First-principles data

## WCo5 in Cmmm, no. 65
vdW-DF-cx results
net magnetization: 0.72 μB per atom